Calculated properties

According to r2SCAN+SOC, Mg_Pd in C11b Ti2Pd (substituted fraction x = 1/9) (remark: doubtful) has a substitution energy of 1.94 eV.